{"compound": "Sr8Al7", "space_group": "P213", "system": "(100) surface, ending in Sr over Sr and 2 Sr", "method": "r2SCAN meta-GGA", "vacuum work function [eV]": 2.4}
{"compound": "cubic Bi₁₃O₂₀", "space_group": "No. 197", "system": "(100) face, terminated by 2 O over 4 Bi and, on the other side, terminated by 2 O over Bi₂O₂", "method": "r2SCAN meta-GGA", "avg. surface energy γ_s [J/m²]": 0.59, "energy of the lowest unoccupied surface state below the CBM [eV]": 0.25, "mean direction-averaged surface stress (tensile positive) [N/m]": -0.1}
{"compound": "romarchite (tin(II) oxide)", "system": "Na dopant on a Sn site neighboring a Na dopant on a Sn site (Na_Sn–Na_Sn)", "method": "r2SCAN meta-GGA", "relative energy of the most stable configuration found at 4.94 Å separation (q = -2, closest pair set to zero) [eV]": -0.05}
{"compound": "brannerite-type cadmium metavanadate", "system": "Cl dopant on an O site (Cl_O), 4i position, fractional coordinates 0.33, 0, 0.87", "method": "r2SCAN with HSE06 band edges", "remark": "further charges may be stable", "emission FWHM at room temperature for hole capture in charge state 0 [eV]": 0.47}
{"compound": "monoclinic SnCdAg₂Se₃S", "space_group": "No. 8", "system": "(11-2) face, terminated by Se over Sn, Se and Ag, from the bulk band edges", "method": "HSE06 hybrid DFT", "conduction band minimum below the vacuum level [eV]": 5.0}
{"compound": "monoclinic hafnium zirconate", "space_group": "No. 7", "system": "Ta dopant on a Hf site neighboring a F dopant on an O site (Ta_Hf–F_O), compositionally ordered alloy", "method": "r2SCAN meta-GGA", "association energy for (F_O–Ta_Hf)[+2] from F_O[+1] + Ta_Hf[+1] (positive if bound) [eV]": -0.25, "association energy for (F_O–Ta_Hf)[+1] from F_O[+1] + Ta_Hf[0] (positive if bound) [eV]": -0.05}
{"compound": "tetragonal Al₈Cu₄Pr", "space_group": "No. 139", "system": "neutral Cu monovacancy (V_Cu), copper chemical potential at its upper limit", "method": "r2SCAN meta-GGA", "formation energy [eV]": 1.1}
{"compound": "monoclinic BaAs₂", "space_group": "No. 7", "system": "O dopant on an As site (O_As), at (0.9, 0.35, 0.71), Wyckoff 2a", "method": "HSE06 hybrid DFT", "charge-state transition level (+1/-1) referenced to the VBM [eV]": 0.25, "charge-state transition level (+1/-1) under the CBM [eV]": 0.58}